Calculated properties

| Formula | Space group | Method | Result |
|---|---|---|---|
| tetragonal Cu2GaBS4 | I-4 | a model fitted to full electron-phonon transport (PBEsol, on bands fitted to HSE06's) | best power factor with electrons, as a mean over directions, by a model fitted to full matrix elements 14 μW/(cm K²) |
| orthorhombic Sc3Co2Ge3 | Cmcm | DFT (r2SCAN) | density 5.93 g/cm³; energy above competing phases 13 meV/atom; cohesive energy 4.86 eV/atom; states at Fermi level 0.35 per eV per atom |
| monoclinic YSc3O6 | P2_1/m | hybrid DFT (HSE06) | calculated least direct gap 4.26 eV; calculated band gap with spin-orbit coupling 4.26 eV |
| orthorhombic Ba2Si5N8 | Pmn2_1 | r2SCAN+rVV10 | shear modulus 109 GPa; Young's modulus 272 GPa |